Simulation summary

C54 titanium disilicide [Fddd], biaxially strained by +1.6% in the (100) plane, cell otherwise fixed / GGA-PBEsol / phonon-limited resistivity at 300 K: 12.3 μΩ cm; vs experimental value: TiSi2 (Fddd): resistivity = 17 μΩ cm (silicide on bulk Si)
ordered AlAs0.5Sb0.5 [R3m], uniaxially strained by -0.5% along [11-20] / r²SCAN / volume: 26.1 Å³/atom
Al2SSe2 [Cc], on the lattice of Ga2SSe2 / r²SCAN / lowest optical phonon at the zone centre (negative if imaginary): 73.97 cm⁻¹ / mean electronic relative permittivity: 4.991 / long-wavelength refractive index (mean over directions): 2.234
Cs2Li3I5 [C2/m] / optB88-vdW / computed smallest direct gap: 3.912 eV
wurtsalt ZnZrN2 [P3m1], -1.5% biaxial strain in the (0001) plane / r²SCAN / computed band gap: 2.32 eV
YCu3P [P4mm] / GGA-PBEsol / resistivity times mean free path, ρλ (in the basal plane): 14.53 10⁻¹⁶ Ω m² / resistivity times mean free path, ρλ (along c): 15.55 10⁻¹⁶ Ω m² / Poisson's ratio (Hill average): 0.298 / longitudinal speed of sound in a polycrystal: 5.497 km/s / transverse speed of sound in a polycrystal: 2.950 km/s / elastic Debye temperature: 398.9 K
ordered Ta0.5Nb0.5CoSi0.75Ge0.25 [I-42m] / WC (remark: doubtful) / hole mass (harmonic mean over directions): 0.605 m_e
CaTlN [P4/nmm] / PET-OMAD-S (machine-learned potential) / volume: 18.9 Å³/atom
zinc thiogallate [C2/m] / PET-OMat-S (machine-learned potential) (remark: doubtful: it includes the strain energy of another functional's geometry) / formation energy: -0.64 eV/atom
SrMgAgSn2 [F222] / PET-MAD-S 1.6 (machine-learned potential) / volume: 26.6 Å³/atom
SrMgGa2 [R3m] / HSE / computed band gap: 0.00 eV
CaInSiH [P3m1] / HISS / elastic Debye temperature: 364.2 K
Ti3Ta3Si4 [Amm2] / GGA-PBEsol / formation energy: -0.79 eV/atom
CdHg2Te3 [Cmc2_1] / Stillinger-Weber (force field) / shear modulus (Hill average): 16.14 GPa / Young's modulus (Hill average): 42.96 GPa / highest zone-centre vibration of the computed cell: 192.0 cm⁻¹ / energy of mixing from CdTe and HgTe in the P63mc structure: 0.010 meV/atom / Poisson's ratio (Hill average): 0.331 / longitudinal speed of sound in a polycrystal: 2.951 km/s
MgTiCu4 [F-43m] / PET-MAD-S 1.6 (machine-learned potential) / bulk modulus: 120 GPa
Ba2TaSnO6 [P4/mmm] / GGA-PBEsol / volume: 14.4 Å³/atom